Task: estimate the ωB97X-D3(BJ) result for the reactant complex of the gas-phase protolysis Mo((CH3)3CN)2Cl2 + N2H4 → Mo((CH3)3CN)2(NH2NH)Cl + HCl (multiplicity: singlet).
Answer: H-Cl distance (bond that the reaction forms) 2.56 Å and H-Cl Mayer bond order (bond that the reaction forms) 0.04

Q: What does ωB97X-D3(BJ) give for the pre-reactive complex for the protonolysis reaction ScCl3 + HBr → ScBrCl2 + HCl in the gas phase (multiplicity: singlet)?
A: The H-Cl distance (bond that the reaction forms) is 2.91 Å and the H-Cl Mayer bond order (bond that the reaction forms) is 0.00.

Q: What does ωB97X-D3(BJ) give for the entrance-channel complex of the protolysis ScCl3(g) + CH3C(O)OH(g) → Sc(CH3C(O)O)Cl2(g) + HCl(g) (multiplicity: singlet)?
A: The H-Cl distance (bond that the reaction forms) is 2.07 Å and the H-Cl Mayer bond order (bond that the reaction forms) is 0.17.

Q: What does ωB97X-D3(BJ) give for the CoCl2 + SiH2Cl2 → Co(SiHCl2)Cl + HCl silylation transition state in the gas phase (quartet surface)?
A: The H-Cl distance (forming bond) is 1.29 Å and the H-Cl Mayer bond order (forming bond) is 0.95.

Q: What does ωB97X-D3(BJ) give for the entrance-channel complex of the protolysis IrCl3(g) + (CH3)2NNH2(g) → Ir(CH3N(CH3)NH)Cl2(g) + HCl(g) (on the triplet surface)?
A: The H-Cl distance (bond that the reaction forms) is 2.71 Å and the H-Cl Mayer bond order (bond that the reaction forms) is 0.02.

Task: estimate the ωB97X-D3(BJ) result for the protolysis transition state (WCl6 + (CH3)3CNH2 → W((CH3)3CNH)Cl5 + HCl, gas phase) (on the S = 0 spin surface).
Answer: H-Cl distance (forming bond) 1.78 Å and H-Cl Mayer bond order (forming bond) 0.40